DFT results

Within DFT-r2SCAN, substitutional Ni (on Ti) at the (131) twin interface in Strukturbericht C54 TiSi$_2$ (1.37 solute atoms per nm², with a the shortest axis and c the longest) (remark: not checked against measurements) is found to have an energy of segregation from the same kind of site in bulk TiSi$_2$ to the most stable site (negative if bound) of -0.79 eV.